Calculated properties

With GFN1-xTB (tight binding), we obtain for CoNi3Si4 in Pmc21 (-4.5% biaxial strain in the (001) plane, other dimensions held) (remark: doubtful: it relaxed to a cell whose proportions differ from the given one's by over 8%) a strain energy per atom of 40.79 meV atom⁻¹ and an average in-plane stress (tensile positive) of -12.29 GPa.
With MACE-MPA-0 (machine-learned potential), we obtain for CePt2Zn3 in P6/mmm (-3% biaxial strain in the (0001) plane, other dimensions held) a strain energy per atom of 26.26 meV atom⁻¹ and an average in-plane stress (tensile positive) of -8.697 GPa.
With SevenNet-0 (machine-learned potential), we obtain for VMn3Se6 in R-3 (+1.6% biaxial strain in the (0001) plane) a strain energy per atom of 2.814 meV atom⁻¹ and an average in-plane stress (tensile positive) of 1.353 GPa.
With PET-OMat-S (machine-learned potential), we obtain for C38-type MnAlGe (-1% uniaxial strain along [100]) a strain energy per atom of 0.512 meV atom⁻¹ and a uniaxial tensile stress (negative in compression) of -1.107 GPa.
Calculations on V3PtB4 in Pmmm (+1.5% biaxial strain in the (001) plane) with PET-OMAD-S (machine-learned potential) yield a strain energy per atom of 5.956 meV atom⁻¹ and an average in-plane stress (tensile positive) of 6.341 GPa.
With rigid-ion Morse (force field), we obtain for ilmenite-type ZnSnO3 (-1% uniaxial strain along [0001]) a strain energy per atom of 0.711 meV atom⁻¹ and a uniaxial tensile stress (negative in compression) of -2.034 GPa.
With PBEsol, we obtain for zinc-blende SiGe in F-43m (-1.2% uniaxial strain along [001]) a strain energy per atom of 1.038 meV atom⁻¹ and a uniaxial tensile stress (negative in compression) of -1.290 GPa.
With LDA, we obtain for wurtzite-stannite Cu2CdGeS4 in Pmn21 (+1% biaxial strain in the (010) plane) a strain energy per atom of 1.606 meV atom⁻¹ and an average in-plane stress (tensile positive) of 1.351 GPa.
With r2SCAN, we obtain for CsCl-type CoSi in Pm-3m (-1.6% uniaxial strain along [001]) (remark: doubtful) a strain energy per atom of 2.309 meV atom⁻¹.
Calculations on SnGe3Si6 in Imm2 (+2.25% shear strain between [001] and [010]) with PBEsol yield a strain energy per atom of 2.114 meV atom⁻¹ and a stress in shear of 1.369 GPa.
With MACE-MPA-0 (machine-learned potential), we obtain for MgCdZn4O6 in P3 (+1.5% biaxial strain in the (0001) plane) a strain energy per atom of 3.079 meV atom⁻¹ and an average in-plane stress (tensile positive) of 2.491 GPa.
Calculations on Cd4ZnS5 in I-4m2 (-2.4% biaxial strain in the (001) plane) with Stillinger-Weber (force field) yield a strain energy per atom of 11.00 meV atom⁻¹ and an average in-plane stress (tensile positive) of -3.190 GPa.
With PBEsol, we obtain for In5AlAs4Sb2 in Pmm2 (+1.8% shear strain between [010] and [100]) a strain energy per atom of 0.473 meV atom⁻¹ and a stress in shear of 0.293 GPa.
Calculations on Cd3ZnS2Te2 in R3m (-1% biaxial strain in the (0001) plane) with optB88-vdW yield a strain energy per atom of 1.546 meV atom⁻¹ and an average in-plane stress (tensile positive) of -0.851 GPa.
Calculations on Cd3S2Te in Cm (+4.5% biaxial strain in the (001) plane) with r2SCAN (remark: doubtful: two programs disagree under PBEsol) yield a strain energy per atom of 28.76 meV atom⁻¹.
Calculations on Sb3S3O2 in I4/mmm (-3% biaxial strain in the (001) plane) with SevenNet-0+D3(BJ) (machine-learned potential) yield a strain energy per atom of 17.25 meV atom⁻¹ and an average in-plane stress (tensile positive) of -4.818 GPa.